Simulation summary

With HISS, we obtain for one excess H2O in molecular or dissociated (2 OH) form in a-InGaZnO (In/Ga/Zn = 1/4/1) (at a site beside a void where it rests at charge 0 as two hydroxyls, with O bonded to Zn at 2.01 Å, Zn at 2.08 Å, In at 2.17 Å, and O bonded to Ga at 1.98 Å, Ga at 1.98 Å) (remark: a learned potential made the glass; not checked against measurements, and a related check on crystals missed; one site in one model) a ΔE(molecule → 2 OH) of -0.17 eV.